Calculated properties

Task: estimate the rev-vdW-DF2 result for *SiN(C(CH3)(NCH3))(CH3) dissociation to *Me-amd + *Si on Ru(10-11) (Me-amd: N,N'-dimethylacetamidinate).
Answer: stretched N-Si bond length in the TS geometry (bond breaking) 2.39 Å, imaginary frequency of the transition state (magnitude, rigid slab) 120 cm^-1, net Bader charge of the adsorbate at the transition state 0.10 e and zero-point energy contribution to the forward activation barrier 0.00 eV